First-principles data

With DFT (r2SCAN), we obtain for LiPuClF$_4$ [No. 12] an E(VB) − E(VB−1) in the spin channel of the valence-band maximum of 0.00 eV.